Compound; Case; Method; Remark; Result
cubic diamond (C); substitutional yttrium, q = -1, defect density 1×10²⁰ cm⁻³, without phonon-carrier scattering; HSE06 (partly with r2SCAN force constants) + T-matrix and Boltzmann transport; "the same calculation in r2SCAN missed its lab check on dopants that give free carriers; from a small supercell, whose images affect the defect strongly"; "mean phonon-defect scattering rate τ⁻¹ at 4 THz from the force-constant perturbation VK alone 7.7 ns⁻¹; mean phonon-defect scattering rate τ⁻¹ at 6 THz from the force-constant perturbation VK alone 170 ns⁻¹; mean phonon-defect scattering rate τ⁻¹ at 8 THz from the force-constant perturbation VK alone 690 ns⁻¹; mean phonon-defect scattering rate τ⁻¹ at 12 THz from the force-constant perturbation VK alone 100 ns⁻¹; mean phonon-defect scattering rate τ⁻¹ at 16 THz from the force-constant perturbation VK alone 170 ns⁻¹; mean phonon-defect scattering rate τ⁻¹ at 24 THz from the force-constant perturbation VK alone 130 ns⁻¹"
gas-phase reaction InMe3 + NH3 → InMe2(NH2) + CH4; -; ωB97M-V//PBE0-D3(BJ); "not checked against measurements; the barrier from the reactants' complex may be much higher"; "enthalpy of activation, ΔH‡, at T = 298 K for a single step, with separated reactants as the zero of enthalpy 70.2 kJ mol⁻¹; ΔG^‡ at 298 K, 1 bar for one step, referenced to isolated reactants 115 kJ mol⁻¹; ΔG^‡ at 500 K, 1 bar for one step, referenced to isolated reactants 145 kJ mol⁻¹; ΔG^‡ at 700 K, 1 bar for one step, referenced to isolated reactants 174 kJ mol⁻¹"
slab model of the monoclinic ZrO2 (011) surface (P21/c, free-standing, 16 cation layers); unpassivated; r2SCAN+rVV10; this method missed its lab check; "Δd_7,8/d_bulk (cation layers counted from the surface, average of both surfaces) 0.0 %; Δd_8,9/d_bulk (cation layers counted from the surface, average of both surfaces) 0.1 %"
amorphous In-Ga-Zn oxide (In:Ga:Zn = 1:1:2); "Zn atom (neighbours O at 1.97, 2.01, 2.01 and 2.05 Å; H at 1.76 Å; nearest metal Zn at 2.97 Å; 1.76 Å from the defect) at interstitial H (charge 0; as H on metal; nearest metals Zn at 1.8 Å, Zn at 2.4 Å, Zn at 2.4 Å, Zn at 2.7 Å and Zn at 3.1 Å)"; HSE06 on r2SCAN geometries; "a learned potential made the glass; this form is never the stable one in HSE06"; "s-projected atomic spin population (PAW sphere) -0.012 electrons; α minus β p-electron population in the atom's PAW sphere 0.003 electrons; atomic d spin population ρd within the PAW radius 0.064 electrons"